optB88-vdW//rev-vdW-DF2 predicts that the reaction Mo(OH)* + H* → Mo* + H2O* on Mo/N-terminated β-Mo2N(001) (remark: the same calculation in rev-vdW-DF2 missed its lab check; the saddle is only one stage's, and another may be higher; a much lower path may exist; DFT didn't follow the whole path) has an Ea relative to separately adsorbed reactants of 2.03 eV. PBEsol ΔSCF on r²SCAN+rVV10 geometries gives a C atom (bonded to 3 H and Hf) of intact adsorbed Hf(MeCp)2Me(OMe) on dried a-SiO2 slab with a free OH coverage of 1.4 nm⁻² and strained Si exposed at the surface (coverage = 0.69/nm2) (remark: not checked against measurements; one small patch, and a learned potential made the glass; the surface is metastable, as it has a lower form) a core-level C 1s binding-energy shift (relative to C bonded to 3 H and Hf in gaseous Hf(MeCp)2Me(OMe)) of -0.03 eV. transition-state theory on r²SCAN+rVV10 (no better than guessing on published processes) predicts that the initial uptake of tricarbonyl(trimethylenemethane)ruthenium after the inhibitor acetylacetone (enol) (100 Pa; a full layer wherever it stays) on bare Ru(0001) compared with β-Si3N4(0001) terminated by 6.0 OH and 6.0 NH groups per nm² (partial pressure of the precursor: 10 Pa) (remark: this method missed its lab check on sticking probabilities; first steps on ideal surfaces, not a film's selectivity; the limits are for a further step that takes 1 s or no time; the slab has a lower form; this approach missed its lab check on selectivity; uptake on Ru(0001) is rough; uptake on hydroxylated Si3N4 may be too low) has a lower bound on log₁₀(r_Ru(0001)/r_Si3N4) for hydroxylated Si3N4 at 350 °C of 4.6 and an upper limit of log10 of the uptake rate on Ru(0001) over that on hydroxylated Si3N4 at 350 °C of 7.0. rev-vdW-DF2//r²SCAN+rVV10 gives the reaction Hf(OiPr)4 → Hf(OiPr)3* + OiPr* (Hf(OiPr)4 = tetraisopropoxohafnium) on wurtzite CoO(0001) with 5.7 bridging OH per nm² (a model of cobalt's native oxide) (1.40 nm² cell) (remark: r2SCAN+rVV10 missed its lab check on barriers; includes a rearrangement of the surface; the saddle may be that of another motion; this method nearly closes the oxide's gap) a surface reaction barrier starting from the adsorbed state of 0.86 eV. HSE06 on r²SCAN geometries predicts that a Zn atom (bonded to 4 O; 2.91 Å from the defect) at interstitial H (charge -1; as H on metal; nearest metals In at 2.1 Å, In at 2.2 Å, In at 2.2 Å, In at 2.9 Å and Zn at 2.9 Å) in amorphous indium gallium zinc oxide with an atomic ratio of In:Ga:Zn = 5:1:6 (remark: such values missed their lab check; a learned potential made the glass; usually not the lowest form at this charge) has a ⁶⁷Zn quadrupolar coupling constant C_Q of 14.0 MHz. PBE0-D3(BJ) predicts that the gas-phase reaction [WCl5]2 → 2 WCl5 (remark: not checked against measurements; a ground state's spin is unsure; spin-orbit coupling is treated only roughly) has an enthalpy of dissociation at 298 K of 72.0 kJ mol⁻¹ and a reaction entropy at 298 K and 1 bar of 199 J/(mol K). RPBE-D3//r²SCAN+rVV10 predicts that acetic acid adsorbed on a free monolayer of MoS2, with one top S in 16 missing (adsorbed as the whole molecule, 0.72 per square nanometre) (remark: not checked against measurements) has an adsorption energy (negative if bound) of -0.36 eV. ωB97M-V//ωB97X-D3(BJ) gives the product complex of the gas-phase reaction Mo(N(CH3)2)4 + SiH3NHSiH3 → Mo(N(SiH3)2)(N(CH3)2)3 + HN(CH3)2 (singlet; second reactant: a molecular model of an imide bridge; surface modeled: silicon nitride) (remark: not checked against measurements) an enthalpy minus the summed enthalpies of the isolated reactants, all at 298 K of -31.3 kJ mol⁻¹. RPBE + harmonic transition-state theory on rescaled rev-vdW-DF2 geometries and vibrations gives diffusion of subsurface B toward the Cu(111) surface (2.0 × 10¹⁴ B atoms/cm², migration from the most favorable site 2.15–4.3 Å deep to the most favorable one no deeper than 2.15 Å) (remark: not checked against measurements) a log₁₀[k(200 °C)/s⁻¹] of 3.5, a log₁₀[k(300 °C)/s⁻¹] of 5.2 and a log₁₀[k(400 °C)/s⁻¹] of 6.4. r²SCAN+rVV10 on rescaled rev-vdW-DF2 geometries gives Mo substituting for one W atom at a depth of 4.6 Å in W(100) (remark: the same calculation in rev-vdW-DF2 missed its lab check on pure metals) a substitution energy of Mo for W relative to bulk Mo and bulk W of -0.04 eV. PBE0-D3(BJ)//ωB97X-D3(BJ) gives the gas-phase dissociative electron attachment e⁻ + WHF3 → WHF2 + F⁻ (remark: not checked against measurements; a ground state's spin is unsure) a thermodynamic energy threshold E_thr at 0 K of 2.23 eV. r2SCAN predicts that interstitial He in α-Al2O3 (space group R-3c) (in the lowest form on its migration path) (remark: not checked against measurements) has a V_rel (q = 0) of 3.0 Å^3. PBEsol ΔSCF on HSE06 geometries gives an O atom (bonded to 2 Si at 1.63 to 1.66 Å with an angle of 140°; 3.9 Å from the defect's centre; 0.8 Å into the amorphous SiO2 from the interface) at a Si dangling bond (backed by three Si, a centre of the Pb family) (charge 0; spin moment 1 μB; 0.9 Å into the Si from the interface) in a stack of SiO2 on Si(111) (remark: atoms' shifts narrowly missed their lab check; one small model of the interface; the mean of any spin-split line) an O 1s binding energy shift with respect to the same atom without the defect of -0.03 eV. r²SCAN+rVV10 predicts that V replacing W in isolated single-layer 2H-WS2 (remark: such values missed their lab check) has an ε(0/−1) − Ev of 0.63 eV, an Ec − ε(0/−1) of 1.35 eV and a position of the 0/-1 defect transition level relative to E_vac of -5.33 eV. rev-vdW-DF2 predicts that dissociation of adsorbed Al(CH3)Cl into Al(CH3)* and Cl* on Al-terminated Al3Ta(110) (remark: this method missed its lab check; the top lies below the separated reactants or products) has a forward barrier Ea,fwd, referenced to the adsorbed reactant of 0.35 eV. DD-r²SCAN gives C on O's site next to N on O's site in monoclinic ZrO2 (space group P21/c) (in its lowest form at each charge) (remark: not checked against measurements) a charge-state +3 relaxation volume, Fermi level pinned to the valence band edge of 2.6 Å^3, a relaxation volume of the defect with charge +3, electron chemical potential at the CBM of 3.5 Å^3, a dΔE_f/dε for (001) in-plane biaxial strain (positive in tension), q = +3, εF = 0 at the VBM of -66 meV/% and a slope of defect formation energy vs. tensile strain, uniaxial stress along [100], charge +3, Fermi level at the valence band edge of 55 meV/%. r²SCAN-D4//ωB97X-D3(BJ) predicts that electron-impact polar dissociation of ZrS gas to S⁻ + Zr⁺ (remark: not checked against measurements; a ground state's spin is unsure; an atom's spin-orbit lowering may be too small) has a thermodynamic energy threshold E_thr at 0 K of 10.08 eV. ωB97M-V/C-PCM//B3LYP-D4 with no outer waters predicts that ligand substitution in water (C4H4O6²⁻ + [La(H2O)9]³⁺ ⇌ [La(C4H4O6)(H2O)7]⁺ + 2 H2O) (ligand, in any protonation state: L-tartrate) (remark: the same calculation in ωB97M-V/SMD missed its lab check) has a log10 of the stability constant at 25 °C of 16.9. PBEsol on r²SCAN+rVV10 geometries predicts that perovskite (SrHfO3)_8 containing 1 Hf-site Y and 1 O-site F (most favorable arrangement found, cell and ions relaxed, space group P1, referred to pseudo-cubic axes a ≤ b ≤ c) (remark: not checked against measurements) has a mean Z*aa(Y) of 3.64 e, an avg. Y Born effective charge (BEC, bb component) of 4.40 e, a mean cc component of the Born effective charge tensor of Y of 4.48 e, a mean Z*aa(O) of -2.60 e, an avg. O Born effective charge (BEC, bb component) of -2.72 e and a mean cc component of the Born effective charge tensor of O of -2.72 e. rev-vdW-DF2 predicts that the reaction CH3NH2* → CH3* + NH2* on Si-terminated TiSi(210) (axes b < c < a) has a dTS(C-N), breaking bond of 1.92 Å, a TS imaginary mode frequency with a frozen slab (absolute value) of 444 cm-1, a net Bader charge of the adsorbate at the transition state of -0.46 e and a ZPE correction to the forward barrier of -0.19 eV. scalar-relativistic CCSD(T) gives an isolated system of one neutral fluorine atom and one neutral chromium atom (lowest state found, head-on (180° c.m. scattering), c.m. energies) (remark: not checked against measurements) a distance of closest approach at 1000 eV of 0.3868 Å. PBE0-D3(BJ)//ωB97X-D3(BJ) predicts that the gas-phase dissociative electron attachment e⁻ + MoCl3(NEt2) → MoCl2(NEt2)⁻ + Cl (remark: not checked against measurements) has a thermodynamic energy threshold E_thr at 0 K of 2.22 eV. PBEsol on rescaled RPBE geometries predicts that O interstitial migration in hexagonal Co (space group P6_3/mmc) (FM spin configuration) (remark: the same calculation in RPBE missed its lab check on diffusivities) has a classical energy barrier to three-dimensional migration (no ZPE) of 1.02 eV and an energy barrier to diffusion in 3D with zero-point vibrational energy from RPBE of 1.01 eV. transition-state theory with Eckart tunneling on ωB97M-V//ωB97X-D3(BJ) predicts that the gas-phase reaction MoO2Br2 + SiCl(OSiH3)3 → MoO2BrCl + SiBr(OSiH3)3 (second reactant: a molecular model of a chloride; surface modeled: silica) (remark: not checked against measurements) has a log10 k_HPL at 100 °C (k in cm³/molecule/s) of -33.6, a log10 k_HPL at 200 °C (k in cm³/molecule/s) of -30.2, a log10 k_HPL at 300 °C (k in cm³/molecule/s) of -28.0 and a log10 k_HPL at 400 °C (k in cm³/molecule/s) of -26.3.